## NiMoO₄ [No. 2]
r²SCAN+U+rVV10 results
modulus of rigidity (G): 53 GPa
modulus of elasticity in tension: 142 GPa

## BiCuW2O8 [P2/c], (010) surface, slab: large
the study of adsorption in HSE06+D4 (starting from r²SCAN's structures) results
CO adsorption energy (HSE06+D4): -0.71 eV